Calculations on the reaction of adsorbed MoO2Cl2 with adsorbed Si to give adsorbed MoO2Cl and adsorbed SiCl on Mo(110) pre-covered with 10.7 Si atoms per nm² (surface cell area 1.12 nm²) with rev-vdW-DF2 (remark: the surface itself rearranges) yield a TS Mo···Cl distance (bond cleavage) of 2.61 Å, a Cl···Si distance in the TS geometry (bond making) of 2.55 Å, a magnitude of the TS imaginary frequency with the slab atoms held fixed of 98 cm-1, a Bader charge on the adsorbate in the transition state (net) of -1.14 e and a ZPE correction to the forward barrier of -0.02 eV. With rev-vdW-DF2, we obtain for the reaction MoO2Cl2* + SiCl3* → MoO2Cl* + SiCl4* on Si-terminated tetragonal MoSi2(112) (remark: further bonds break past the saddle) a TS Mo···Cl distance (bond cleavage) of 2.44 Å, a Cl···Si distance in the TS geometry (bond making) of 2.50 Å, a magnitude of the TS imaginary frequency with the slab atoms held fixed of 51 cm-1, a Bader charge on the adsorbate in the transition state (net) of -2.82 e and a ZPE correction to the forward barrier of -0.02 eV.